Calculated properties

r2SCAN ΔSCF on r2SCAN+rVV10 geometries run on clean (010)-oriented NiSi surface (Pnma convention, b shorter than a and c), C atom (bonded to N and 3 C) of intact adsorbed Ta(NtBu)(NEt2)3, surface concentration Γ = 0.44 nm⁻² (remark: not checked against measurements; the thin slab distorts; the surface is metastable, as it has a lower form) finished: initial-state part of the C 1s shift (relative to C bonded to N and 3 C in gaseous Ta(NtBu)(NEt2)3, after adding the adsorbate-free surface's work function) = 1.64 eV
r2SCAN ΔSCF on r2SCAN+rVV10 geometries run on hydroxylated α-Al2O3(0001), with 15.3 bridging OH per nm², C atom (in C4FeO4; bonded to O and Fe; C-O 1.15 Å, C-Fe 1.75 Å; one of 2 alike) of the adsorbed product of the step Fe(CO)5 → Fe(CO)4* + CO, coverage 0.73 per nm² (remark: not checked against measurements; the product may have lower forms) finished: initial-state part of the C 1s shift (relative to C bonded to O and Fe in gaseous Fe(CO)5, a mean over 5 such atoms) = -1.67 eV
r2SCAN ΔSCF on r2SCAN+rVV10 geometries run on amorphous InGaZnO4 with 6.9 OH per nm², C atom (in C5HF6O2; bonded to 3 F and C; one of 2 alike) of reacted hexafluoroacetylacetone (enol) (split into C5HF6O2 (on Ga) and H (on O)), coverage 0.86 per nm² (remark: not checked against measurements; one small patch, and a learned potential made the glass; the surface is metastable, as it has a lower form; other products may be lower) finished: initial-state part of the C 1s shift (relative to C bonded to 3 F and C in gaseous Hhfac, a mean over 2 such atoms) = -0.41 eV
r2SCAN ΔSCF on r2SCAN+rVV10 geometries run on Si(111)-2×2 with adatoms plus rest atoms, clean, C atom (in C5H7O2; bonded to H and 2 C) of reacted acetylacetone (enol) (split into C5H7O2 (on Si) and H (on Si)), surface concentration Γ = 0.65 nm⁻² (remark: not checked against measurements; the real surface's full reconstruction is left out; other products may be lower) finished: initial-state part of the C 1s shift (relative to C bonded to H and 2 C in gaseous Hacac) = 1.86 eV